Calculated properties

We ran DD-RSH-CAM on Hf on Ga's site in Ga7AlAs8 (F-43m) (an ordered alloy, on the 24g site with 4 As neighbours at a mean 2.46 Å) and found that its nearest-neighbour distance dNN of Hf (neighbour: As), charge +1 is 2.58 Å, its Hf off-site displacement, q = +1 is 0.09 Å, its nearest-neighbour distance dNN of Hf (neighbour: As), charge 0 is 2.56 Å and its Hf off-site displacement, q = 0 is 0.04 Å. When the point defect In_{Si} in dinickel silicide (Pnma) is calculated with r2SCAN, the Bader charge on In is 0.52 e, the In magnetic moment is 0 Bohr magnetons, the V_rel is 9.3 Å³, the shortest In-Ni interatomic distance is 2.45 Å and the shortest In-Si interatomic distance is 3.09 Å. We ran LAK + defect scattering theory on the N_{i}–Va_{Si} center in nickel disilicide (Fm-3m) (in a hole beside the vacant site) (remark: not checked against measurements; the real crystal may never be dilute in its defects) and found that its residual resistivity per atomic percent in the dilute limit is 39.6 μΩ cm per at.%. We ran PBEsol on the band of the rock of CH3 bonded to N (the 3rd highest in wavenumber of 3 such; 5 modes per cell) at the reacting site after the step Ti(NMe2)4 → Ti(NMe2)3* + NMe2* on bare Ir(111) (1.0 nm² cell) (remark: not checked against measurements; the product may have lower forms) and found that its surface-normal component of the infrared intensity per cell is 1.4 km/mol. We ran HSE06 on the Sn_{In}–W_{In} center in indium gallium zinc oxide (P2/m) (with cation order, pair on In (6×O, ⟨d⟩ = 2.19 Å) and In (6×O, ⟨d⟩ = 2.19 Å), m = 1 μB (q = +3), 2 μB (q = +2), metastable structure for q = +2) (remark: the pair isn't bound at some charges; such values missed their lab check) and found that its structural relaxation energy of the q = +3 state from the atomic positions of the q = +2 state is 1.03 eV, its Huang–Rhys factor in charge state +3, starting from the geometry of charge state +2 is 22, its effective phonon energy at charge +3, +3/+2 configuration coordinate is 42 meV, its effective phonon energy at charge +2, +3/+2 configuration coordinate is 40 meV and its FWHM at 0 K of the luminescence from hole capture by a centre of charge +2 is 0.51 eV. We ran rev-vdW-DF2//r2SCAN+rVV10 on AlEt3 adsorbed on fluorinated bixbyite In2O3(111), with 3.4 bridging F per nm² (associative (non-dissociative) adsorption at 0.56 nm⁻²) (remark: not checked against measurements; counts from the monomer, though the vapour can be largely dimers; at best metastable, as a reacted form is lower in r2SCAN+rVV10) and found that its adsorbate binding energy Eb (more negative = stronger binding) is -1.81 eV. We ran r2SCAN on La on Hf's site next to Ta on Hf's site in monoclinic HfO2 (P21/c) (charge 0, atom: Ta with 7 O at 1.93 to 2.24 Å, part of the defect) and found that its ground-state Bader charge of Ta is 2.92 e. When the N_{O}–Ta_{Hf} center in hafnium zirconate (Pc) (polar orthorhombic phase, Hf and Zr in alternate (001) planes, charge +1, spin 1/2, on the O site with 2 Hf and 1 Zr at a mean 2.11 Å, about C1 symmetry, nucleus: Zr with 6 O at 2.03 to 2.26 Å and 1 N at 2.28 Å, 2.28 Å from the atom with the most spin) is calculated with HSE06 (remark: this charge is never the stable one), the site spin magnetisation (Voronoi-cell integration) is -0.007 electrons, the PAW-sphere s spin population of the atom is -0.002 electrons and the d contribution to the site's PAW-sphere spin magnetisation is -0.007 electrons. When the point defect Pd_{Zr} in zircon (ZrSiO4) is calculated with HSE06, the ZPL (e⁻ capture at q = -1) is 3.62 eV, the E_rel (e⁻ capture at q = -1) is 1.29 eV, the avg. phonon energy (e⁻ capture at q = -1) is 84 meV, the Huang–Rhys factor S (lower bound, electron capture, q = -1) is 15.3, the classical energy barrier to non-radiative electron capture by the defect in charge state -1 is 1.06 eV and the peak photon energy emitted if electron capture by the -1 charge state is radiative is 2.33 eV. We ran RPBE on an O adatom on Re(0001) (remark: not checked against measurements) and found that its adsorption energy relative to the free atom (negative = bound) is -6.193 eV. We ran r2SCAN+rVV10 + transition-state theory with a kT/h prefactor on a Si dangling bond (backed by three Si) near the interface of Al2O3 on Si(001) (0.5 Å into the Si from interface 2, the lower (001) face of Si against Al2O3, total charge 0, reaction: among the atoms of Si-Cl + H2O, a step that breaks Si-Cl, Al-O and O-H and forms Si-O, Al-Cl and O-H) (remark: one path at one site in one model; a more direct path may be much lower; the products have a lower arrangement; not checked against measurements) and found that its base-10 logarithm of the reverse rate constant (s⁻¹) including zero-point energy at 125 °C is -0.3 and its base-10 logarithm of the reverse rate constant (s⁻¹) including zero-point energy at 400 °C is 5.3. When Al(C2H5)2Cl adsorbed on Al/Cu-terminated η2-CuAl(001) (axes b < c < a) is calculated with optB88-vdW//rev-vdW-DF2 (remark: the same calculation in rev-vdW-DF2 missed its lab check), the adsorption energy ΔE_ads (exothermic negative) is -1.86 eV and the ΔEf [Al(s), CH4(g), HCl(g), H2(g) reference] is -0.36 eV. When the reaction AlI3* → AlI2* + I* on Al-terminated Al3Ti(110) precovered with 8.6 Br per nm² (1.4 nm² cell) is calculated with r2SCAN+rVV10//rev-vdW-DF2 (remark: the same calculation in rev-vdW-DF2 missed its lab check on clean surfaces' barriers; the layer has a lower arrangement that the search missed; the surface itself rearranges; counts from the reactant's rearranged layer; the top may be too high, as its layer is in a higher form than the reactant's; may include a further rebuilding of the surface), the ETS relative to the gas-phase reactant is 0.65 eV. We ran r2SCAN+rVV10 on the reaction Si-O + CH3OH → Si-OCH3 + H-O of one molecule with one Si-O bond in carbon-bridged OSG (SiCOH) with bridging CH2:O = 1:3 (model Si32C16O48H32) (at one 1.64 Å bond picked for a low product, with the attacked Si bonded to 3 O and 1 C, and the leaving O to 2 Si at an angle of 135° to the bond, with the molecule beside it, before it reacts) (remark: the glass is a bond-switching model) and found that its q_Bader(attacked Si) is 3.15 e, its Bader charge on the leaving O atom is -1.63 e, its Bader charge on the O atom of the molecule is -1.20 e and its QTAIM charge of the transferred H atom is 0.64 e. We ran HSE06 on wurtzite GaN with Mg on 12.5% of the cation sites and Sn on 12.5% of the cation sites (stress-free, one quasi-random Ga36Mg6Sn6N48 cell) (remark: not checked against measurements) and found that its a-axis lattice parameter is 3.247 Å and its lattice constant c is 5.245 Å. We ran transition-state theory on r2SCAN+rVV10 with RPBE's prefactor on a single Ti adatom at a square-microfacet (A-type) step on the Co(0001) surface (remark: this method missed its lab check on barriers; only a scale, as the barrier is under 3 kT) and found that its Γ_edge per path for hops along the step foot at 250 °C is 2e+11 s⁻¹ and its Γ_edge per path for hops along the step foot at 400 °C is 3.4e+11 s⁻¹. We ran RPBE + harmonic transition-state theory on rescaled r2SCAN geometries and vibrations on B_{i} diffusion in dititanium nitride (P42/mnm) (along [001], the fastest diffusion direction) (remark: not checked against measurements; one saddle of the network is mostly a move of host atoms, with an assumed prefactor) and found that its log10 diffusivity (m²/s, T = 100 °C) is -13.8, its log10 diffusivity (m²/s, T = 400 °C) is -10.9, its log10 diffusivity (m²/s, T = 800 °C) is -9.5, its effective activation energy of diffusivity, −kB d(ln D)/d(1/T), at 400 °C is 0.48 eV and its log10 of the diffusion pre-exponential factor D0 (m²/s) at 400 °C is -7.2. When OH⁻-mediated Si–N bond breaking in the Si(NH2)2(OH)-NHSiH3 cluster model of silicon nitride in water (extra explicit waters: 2, etchant: 1 M, mechanism: associative, path: alternative to the lowest found) is calculated with DLPNO-CCSD(T)/CBS//B3LYP-D4 plus ωB97M-V/SMD solvation (remark: this method missed its lab check; ωB97M-V's Si-N barriers are far below those from measured etch rates), the Gibbs free energy barrier at 25 °C (largest rise from the reactants or any preceding minimum) is 66.4 kJ mol⁻¹. We ran r2SCAN+rVV10 on layered hexagonal phase of Zn0.67Mg0.33O with a calcium cation fraction of 16.7%, constrained to stay flat (stress-free, Zn24Mg16Ca8O48 SQS supercell, one configuration) and found that its mean Bader charge on Zn atoms is 1.28 e, its mean Bader charge on Mg atoms is 1.74 e, its mean Bader charge on Ca atoms is 1.51 e and its mean Bader charge on O atoms is -1.47 e. We ran LDA on r2SCAN+rVV10 geometries on the short-circuited Ru(0001)/Pca2_1-HfO2(111)/Ru(0001) heterostructure (6 cation planes thick, hcp Ru strained to fit the film, abrupt single-domain model, polarization counted from cubic fluorite, with 1/2 N added for each outermost cation at its top interface, polarized toward the top interface) (remark: not checked against measurements) and found that its E⊥ in the film (normal to the film plane, negative if opposing P) is 2.1 MV/cm. We ran HSE06 on r2SCAN geometries on a Ga atom (bonded to 4 O; 2.70 Å from the defect) at interstitial H (charge -1; as a hydroxyl; nearest metals Zn at 2.5 Å, Ga at 2.7 Å, In at 2.7 Å, Zn at 2.7 Å and In at 2.9 Å) in amorphous In-Ga-Zn oxide (In:Ga:Zn = 3:1:1) (remark: such values missed their lab check; a learned potential made the glass; it may ionize in a larger cell; metals trap two of the electrons, and in HSE06 such forms are almost never as stable as charge +1; the sign means little, as η is near 1) and found that its quadrupole interaction constant C_Q of the ⁷¹Ga nucleus is -12.0 MHz. When the splitting of the silicon model compound SiF3-SiH(SiH3)2 at the Si-Si bond by the OH⁻ anion in water (plus 3 explicit H2O, etchant conc. 1 M, proceeding associatively) is calculated with r2SCAN-D4/SMD//B3LYP-D4 (remark: this method missed its lab check), the Gibbs free energy barrier at 25 °C (largest rise from the reactants or any preceding minimum) is 49.5 kJ mol⁻¹ and the log10(k_Eyring/s⁻¹) per bond at 25 °C with 1 mol/L etchant is 4.1. We ran r2SCAN on hexagonal wurtzite Al0.75Sc0.25N with a cation-site Ca fraction of 2.08% and an anion-site O fraction of 2.08% (fully relaxed, one Al35Sc12CaN47O SQS, lowest unconstrained polarization switching pathway found for 48 f.u.) (remark: not checked against measurements) and found that its energy barrier for polarization reversal is 75.5 meV per formula unit. When an O atom (neighbours In at 2.16 Å (which has 6 O), In at 2.20 Å (4 O), In at 2.30 Å (6 O), In at 2.32 Å (6 O); 3.62 Å from the defect) at an O vacancy holding one H (charge 0; as H on metal; the missing O was bonded to 3 In and 1 Zn; nearest metals In at 2.0 Å, In at 2.1 Å, In at 2.4 Å, Zn at 2.5 Å and Zn at 3.5 Å) in a-In–Ga–Zn–O with cation ratio In:Ga:Zn = 2:1:1 is calculated with HSE06 on r2SCAN geometries (remark: a learned potential made the glass; it may ionize in a larger cell; this form is never the stable one in HSE06), the integrated s spin density within the atom's PAW sphere is 0.008 electrons and the p-projected spin density integrated over the atomic PAW sphere is 0.050 electrons.